Computed values

When the Ti₆VO₁₂(0001) surface (R3̄, No. 148) is calculated with r2SCAN meta-GGA, the surface energy σ is 0.99 J m-2.